Computed values

At the r²SCAN level, AlIrMgTi [F-43m, cubic] (remark: signs depend on the cell's orientation) shows a Pockels tensor component r41 of -0.50 pm/V.
According to r2SCAN + SOC, conduction electrons in As₂BaO₈Si [C2/m, monoclinic] has a thermopower S with 1e+18 carriers/cm³ at 600 K of -491 uV/K, a thermopower S with 1e+19 carriers/cm³ at 600 K of -296 uV/K and a thermopower S with 1e+20 carriers/cm³ at 600 K of -123 uV/K.
At the r2SCAN+U level, K2NiF6 [Fm-3m] shows a dimensionless Fröhlich coupling strength for electrons of 8.56, a Fröhlich coupling constant α for holes of 13.2 and an average LO phonon energy of 29 meV.
According to r2SCAN+U, CaFeLaO₆Ta [Pc, monoclinic] (for T = 600 K) has an a-axis lattice thermal conductivity of a single 100 nm grain of 1.7 W m-1 K-1, a κL ∥ b (within one 100 nm grain) of 1.4 W m-1 K-1 and a c-axis κph within one 100 nm crystallite of 1.6 W m-1 K-1.